DFT results

Q: What does BEEF-vdW on rev-vdW-DF2 geometries give for an ordered monolayer of the carboxylic acid C12H25NO2 (R-COOH → RCOO* + H*, R = 11-aminoundecyl, H* on a surface anion) on unmodified HfO2(001) in the monoclinic phase (Γ = 2.53 molecules nm⁻², 2/cell) (remark: not checked against measurements; the surface may rebuild to a lower form; includes a rearrangement of the surface)?
A: The reaction energy per molecule relative to the uncoated surface and gas-phase molecules (negative = favorable) is -2.77 eV.

Task: estimate the r²SCAN+rVV10 on rev-vdW-DF2 geometries result for an ordered monolayer of the thiol C11H22S (R-SH → RS* + ½ H2, R = undec-10-enyl) on pristine Ta(110) (Γ = 5.21 molecules nm⁻², 2/cell) (remark: not checked against measurements).
Answer: reaction energy per molecule relative to the uncoated surface and gas-phase molecules (negative = favorable) -3.74 eV and bare-surface work function Φ0 5.02 eV

Q: What does rev-vdW-DF2 give for an ordered monolayer of the amine C12H27N (R-NH2 → RNH2*, R = dodecyl) on bare rutile GeO2(110) (2.8 molecules per nm², 1 per cell) (remark: not checked against measurements; sensitive to the slab's thickness)?
A: The reaction energy per molecule relative to the uncoated surface and gas-phase molecules (negative = favorable) is -2.69 eV and the reaction energy per unit area relative to the uncoated surface and gas-phase molecules (negative = favorable) is -7.5 eV/nm².

Task: estimate the BEEF-vdW on rev-vdW-DF2 geometries result for an ordered monolayer of the alkyne C20H38 (R-C≡CH → RCC* + ½ H2, R = octadecyl) on pristine Ag(111) (Γ = 3.97 molecules nm⁻², 2/cell) (remark: not checked against measurements).
Answer: reaction energy per molecule relative to the uncoated surface and gas-phase molecules (negative = favorable) -0.75 eV and bare-surface work function Φ0 4.67 eV

Q: What does r²SCAN+rVV10 on rev-vdW-DF2 geometries give for an ordered monolayer of the carboxylic acid C13H26O2 (R-COOH → RCOO* + H*, R = dodecyl, H* on a surface anion) on clean GaN(10-10) (Γ = 3.04 molecules nm⁻², 1/cell) (remark: not checked against measurements)?
A: The reaction energy per molecule relative to the uncoated surface and gas-phase molecules (negative = favorable) is -4.59 eV.

Task: estimate the r²SCAN+rVV10 on rev-vdW-DF2 geometries result for an ordered monolayer of the thiol C12H26S (R-SH → RS* + ½ H2, R = dodecyl) on pristine Co(0001) (Γ = 3.81 molecules nm⁻², 1/cell) (remark: not checked against measurements).
Answer: reaction energy per molecule relative to the uncoated surface and gas-phase molecules (negative = favorable) -2.70 eV and bare-surface work function Φ0 5.12 eV

Q: What does optB88-vdW on rev-vdW-DF2 geometries give for an ordered monolayer of the phosphonic acid C2H7O3P (R-PO(OH)2 → RPO3H* + ½ H2, R = ethyl) on bare Al(111) (3.63 molecules per nm², 1 per cell) (remark: not checked against measurements; a thicker slab binds a little more weakly)?
A: The reaction energy per molecule relative to the uncoated surface and gas-phase molecules (negative = favorable) is -2.88 eV.

Task: estimate the r²SCAN+rVV10 on rev-vdW-DF2 geometries result for an ordered monolayer of the thiol C12H23F3S (R-SH → RS* + ½ H2, R = 12,12,12-trifluorododecyl) on bare Rh(111) (3.22 molecules per nm², 1 per cell) (remark: not checked against measurements).
Answer: reaction energy per molecule relative to the uncoated surface and gas-phase molecules (negative = favorable) -3.27 eV and bare-surface work function Φ0 5.26 eV

Q: What does BEEF-vdW on rev-vdW-DF2 geometries give for an ordered monolayer of the alcohol C10H5F17O (R-OH → RO* + H*, R = 1H,1H,2H,2H-perfluorodecyl, H* on a surface anion) on unpassivated (110) face of rutile-structured TiO2 (Γ = 2.09 molecules nm⁻², 2/cell) (remark: not checked against measurements; sensitive to the slab's thickness)?
A: The reaction energy per molecule relative to the uncoated surface and gas-phase molecules (negative = favorable) is -1.73 eV.

Q: What does r²SCAN+rVV10 on rev-vdW-DF2 geometries give for an ordered monolayer of the carboxylic acid C9H18O2 (R-COOH → RCOO* + H*, R = octyl, H* on a surface anion) on clean MgO(100) (Γ = 3.79 molecules nm⁻², 1/cell) (remark: not checked against measurements)?
A: The reaction energy per molecule relative to the uncoated surface and gas-phase molecules (negative = favorable) is -2.17 eV.

Task: estimate the r²SCAN+rVV10 on rev-vdW-DF2 geometries result for an ordered monolayer of the phosphonic acid C6H6F9O3P (R-PO(OH)2 → RPO3H* + H*, R = 1H,1H,2H,2H-perfluorohexyl, H* on a surface anion) on bare rutile SnO2(110) (1.86 molecules per nm², 2 per cell) (remark: not checked against measurements; sensitive to the slab's thickness; protons moved, so the layer isn't quite the equation's product).
Answer: reaction energy per molecule relative to the uncoated surface and gas-phase molecules (negative = favorable) -4.97 eV

Q: What does BEEF-vdW on rev-vdW-DF2 geometries give for an ordered monolayer of the thiol C12H23F3S (R-SH → RS* + ½ H2, R = 12,12,12-trifluorododecyl) on pristine Ni(111) (Γ = 3.21 molecules nm⁻², 1/cell) (remark: not checked against measurements)?
A: The reaction energy per molecule relative to the uncoated surface and gas-phase molecules (negative = favorable) is -2.02 eV and the bare-surface work function Φ0 is 5.28 eV.

Task: estimate the rev-vdW-DF2 result for an ordered monolayer of the phosphonic acid C11H25O4P (R-PO(OH)2 → RPO3H* + ½ H2, R = 11-hydroxyundecyl) on bare Au(111) (4.58 molecules per nm², 1 per cell) (remark: not checked against measurements; without the herringbone reconstruction).
Answer: reaction energy per molecule relative to the uncoated surface and gas-phase molecules (negative = favorable) -1.39 eV, reaction energy per unit area relative to the uncoated surface and gas-phase molecules (negative = favorable) -6.4 eV/nm² and bare-surface work function Φ0 5.44 eV

Task: estimate the rev-vdW-DF2 result for an ordered monolayer of the carboxylic acid C7HF5O2 (R-COOH → RCOO* + ½ H2, R = pentafluorophenyl) on bare RuAl(110) (2.66 molecules per nm², 1 per cell) (remark: not checked against measurements; r2SCAN+rVV10's magnetism here may be an artefact).
Answer: reaction energy per molecule relative to the uncoated surface and gas-phase molecules (negative = favorable) -1.65 eV, reaction energy per unit area relative to the uncoated surface and gas-phase molecules (negative = favorable) -4.4 eV/nm² and bare-surface work function Φ0 4.94 eV

Task: estimate the BEEF-vdW on rev-vdW-DF2 geometries result for an ordered monolayer of the phosphonic acid C11H23O3P (R-PO(OH)2 → RPO3H* + H*, R = undec-10-enyl, H* on a surface anion) on clean AlN(10-10) (Γ = 4.32 molecules nm⁻², 2/cell) (remark: not checked against measurements; protons moved, so the layer isn't quite the equation's product; the molecules pull a cation off the surface, and may etch it).
Answer: reaction energy per molecule relative to the uncoated surface and gas-phase molecules (negative = favorable) -5.93 eV

Q: What does rev-vdW-DF2 give for an ordered monolayer of the thiol C4H10S (R-SH → RS* + ½ H2, R = butyl) on pristine Ti(0001) (Γ = 3.85 molecules nm⁻², 2/cell) (remark: not checked against measurements; r2SCAN+rVV10's magnetism here may be an artefact; without spin, though the layer may be magnetic)?
A: The reaction energy per molecule relative to the uncoated surface and gas-phase molecules (negative = favorable) is -3.16 eV and the reaction energy per unit area relative to the uncoated surface and gas-phase molecules (negative = favorable) is -12.2 eV/nm².

Task: estimate the optB88-vdW on rev-vdW-DF2 geometries result for an ordered monolayer of the silanetriol C12H28O3Si (O-H* + R-Si(OH)3 → O-Si(OH)2R* + H2O, R = dodecyl) on Si(111), with one OH on each top Si atom (Γ = 3.91 molecules nm⁻², 2/cell) (remark: not checked against measurements; the silanes aren't cross-linked).
Answer: reaction energy per molecule relative to the uncoated surface and gas-phase molecules (negative = favorable) -2.26 eV

Task: estimate the optB88-vdW on rev-vdW-DF2 geometries result for an ordered monolayer of the amine C10H6F17N (R-NH2 → RNH2*, R = 1H,1H,2H,2H-perfluorodecyl) on bare Re(0001) (2.54 molecules per nm², 1 per cell) (remark: not checked against measurements).
Answer: reaction energy per molecule relative to the uncoated surface and gas-phase molecules (negative = favorable) -2.29 eV

Task: estimate the r²SCAN+rVV10 on rev-vdW-DF2 geometries result for an ordered monolayer of the aminosilane C6H17NSi (O-H* + R-SiMe2(NMe2) → O-SiMe2R* + HNMe2, R = ethyl) on 4H-SiC(0001) surface with 1 ML OH (one per outermost Si atom) (Γ = 2.44 molecules nm⁻², 1/cell) (remark: not checked against measurements; on the hexagonally stacked one of this polytype's two terraces).
Answer: reaction energy per molecule relative to the uncoated surface and gas-phase molecules (negative = favorable) -0.32 eV

Task: estimate the optB88-vdW on rev-vdW-DF2 geometries result for an ordered monolayer of the amine C6H7N (R-NH2 → RNH2*, R = phenyl) on pristine Cu(100) (Γ = 5.26 molecules nm⁻², 2/cell) (remark: not checked against measurements; not every molecule is bonded to the surface).
Answer: reaction energy per molecule relative to the uncoated surface and gas-phase molecules (negative = favorable) -0.96 eV

Q: What does rev-vdW-DF2 give for an ordered monolayer of the amine C18H39N (R-NH2 → RNH2*, R = octadecyl) on pristine Ir(111) (Γ = 5.24 molecules nm⁻², 1/cell) (remark: not checked against measurements; a thicker slab probably binds a little more strongly)?
A: The reaction energy per molecule relative to the uncoated surface and gas-phase molecules (negative = favorable) is -2.37 eV and the reaction energy per unit area relative to the uncoated surface and gas-phase molecules (negative = favorable) is -12.4 eV/nm².

Task: estimate the r²SCAN+rVV10 on rev-vdW-DF2 geometries result for an ordered monolayer of the carboxylic acid C13H23F3O2 (R-COOH → RCOO* + ½ H2, R = 12,12,12-trifluorododecyl) on clean NiAl(110) (Γ = 3.46 molecules nm⁻², 2/cell) (remark: not checked against measurements).
Answer: reaction energy per molecule relative to the uncoated surface and gas-phase molecules (negative = favorable) -2.48 eV and bare-surface work function Φ0 4.86 eV

Task: estimate the optB88-vdW on rev-vdW-DF2 geometries result for an ordered monolayer of the phosphonic acid C12H24F3O3P (R-PO(OH)2 → RPO3H* + ½ H2, R = 12,12,12-trifluorododecyl) on clean TiN(100) (Γ = 3.74 molecules nm⁻², 1/cell) (remark: not checked against measurements).
Answer: reaction energy per molecule relative to the uncoated surface and gas-phase molecules (negative = favorable) -4.58 eV

Q: What does BEEF-vdW on rev-vdW-DF2 geometries give for an ordered monolayer of the thiol C4H10S (R-SH → RS* + ½ H2, R = butyl) on bare CoSi2(111), ending in a Si-Co-Si trilayer (Γ = 3.28 molecules nm⁻², 2/cell) (remark: not checked against measurements)?
A: The reaction energy per molecule relative to the uncoated surface and gas-phase molecules (negative = favorable) is -1.35 eV and the bare-surface work function Φ0 is 5.37 eV.